1. NbO8V3 (Amm2, No. 38): r²SCAN+U calculated least direct gap 0.59 eV, calculated band gap with spin-orbit coupling 0.54 eV
2. Ag2HgSSe3Si (Cm, No. 8): hybrid DFT (HSE06) calculated least direct gap 1.18 eV, calculated band gap with spin-orbit coupling 1.01 eV, density 5.90 g/cm³, energy above competing phases 33 meV/atom